Calculated properties

diffusion of Zn along the (11-22)[1-100] symmetric tilt GB in hcp Ru | r²SCAN (remark: this method missed its lab check) | total activation energy for diffusion along [1-100] 4.02 eV | total activation energy for diffusion along [11-2-3] 3.53 eV | change in diffusion activation energy from bulk to boundary (direction of lowest activation energy) -1.18 eV | segregation-corrected activation energy difference, Qgb + E_seg − Q_bulk (easiest direction) -1.53 eV
grain boundary diffusion of Cu along the Σ5 (210)[001] symmetric tilt grain boundary in fcc Ir | RPBE (remark: the same calculation in r2SCAN missed its lab check) | total activation energy for diffusion along [001] 2.06 eV | total activation energy for diffusion along [1-20] 2.64 eV | change in diffusion activation energy from bulk to boundary (direction of lowest activation energy) -1.75 eV | segregation-corrected activation energy difference, Qgb + E_seg − Q_bulk (easiest direction) -1.93 eV
Co transport along the Σ11 (113)/[1-10] symmetric tilt grain boundary in face-centred cubic Cu | r²SCAN (remark: this method missed its lab check) | total activation energy for diffusion along [1-10] 1.36 eV | total activation energy for diffusion along [33-2] 1.81 eV | change in diffusion activation energy from bulk to boundary (direction of lowest activation energy) -0.62 eV | segregation-corrected activation energy difference, Qgb + E_seg − Q_bulk (easiest direction) -0.62 eV
O diffusion along the bcc Nb Σ3[1-10](112) STGB | GGA-PBEsol (remark: the same calculation in r2SCAN missed its lab check) | total activation energy for diffusion along [1-10] 1.53 eV | total activation energy for diffusion along [11-1] 1.53 eV | change in diffusion activation energy from bulk to boundary (direction of lowest activation energy) 0.45 eV | segregation-corrected activation energy difference, Qgb + E_seg − Q_bulk (easiest direction) 0.16 eV
Cu diffusion along the coherent interface of Al(111) with Ti-terminated TiN(111), 1:1 surface unit cells, twist angle 0°, in-plane strain in TiN of -5.6% and -5.6% | r²SCAN (remark: this method missed its lab check; an idealized interface) | total activation energy for diffusion along [-101] 1.31 eV | total activation energy for diffusion along [1-21] 1.31 eV | change in diffusion activation energy from bulk to boundary (direction of lowest activation energy) -0.08 eV | segregation-corrected activation energy difference, Qgb + E_seg − Q_bulk (easiest direction) -0.04 eV
H diffusion along the bcc-Mo Σ13 (510)[001] symmetrical tilt grain boundary | RPBE (remark: the same calculation in r2SCAN missed its lab check) | total activation energy for diffusion along [001] 0.32 eV | total activation energy for diffusion along [1-50] 1.13 eV | change in diffusion activation energy from bulk to boundary (direction of lowest activation energy) 0.16 eV | segregation-corrected activation energy difference, Qgb + E_seg − Q_bulk (easiest direction) -0.79 eV
interfacial diffusion of Co at the Cu(111)/TaN(0001) coincidence interface with N-terminated WC-type TaN, 4:3 surface unit cells, twist angle 30°, in-plane strain in TaN of -0.6% and -0.6% | RPBE (remark: the same calculation in r2SCAN missed its lab check; an idealized interface) | total activation energy for diffusion along [-101] 0.92 eV | total activation energy for diffusion along [1-21] 0.92 eV | change in diffusion activation energy from bulk to boundary (direction of lowest activation energy) -0.93 eV | segregation-corrected activation energy difference, Qgb + E_seg − Q_bulk (easiest direction) -1.33 eV
H diffusion along the coincidence interface of Rh(111) with β-Si3N4(0001), matched at 25:3 surface cells, rotated by 30°, Si3N4 strained by 2% and 2% | r²SCAN (remark: this method missed its lab check; an idealized interface) | total activation energy for diffusion along [-101] 0.73 eV | total activation energy for diffusion along [1-21] 0.73 eV | change in diffusion activation energy from bulk to boundary (direction of lowest activation energy) 0.35 eV | segregation-corrected activation energy difference, Qgb + E_seg − Q_bulk (easiest direction) -0.40 eV
S diffusion along the coincidence interface of Rh(111) with TiN(001), 16:11 surface unit cells, twist angle 4.3°, in-plane strain in TiN of 2.4% and -0.8% | r²SCAN (remark: this method missed its lab check; an idealized interface) | total activation energy for diffusion along [-101] 1.57 eV | total activation energy for diffusion along [1-21] 1.57 eV | change in diffusion activation energy from bulk to boundary (direction of lowest activation energy) -0.60 eV | segregation-corrected activation energy difference, Qgb + E_seg − Q_bulk (easiest direction) -1.78 eV
Cu diffusion in the Al bulk | GGA-PBEsol (remark: the same calculation in r2SCAN missed its lab check) | activation enthalpy of diffusion, including any defect formation enthalpy 1.34 eV
N diffusing along the Cu(111)/TiN(111) CSL interface (Ti termination), 4:3 surface unit cells, twist angle 30°, in-plane strain in TiN of -2.4% and -2.4% | GGA-PBEsol (remark: the same calculation in r2SCAN missed its lab check; an idealized interface) | total activation energy for diffusion along [-101] 0.80 eV | total activation energy for diffusion along [1-21] 0.80 eV | change in diffusion activation energy from bulk to boundary (direction of lowest activation energy) -0.28 eV | segregation-corrected activation energy difference, Qgb + E_seg − Q_bulk (easiest direction) -3.29 eV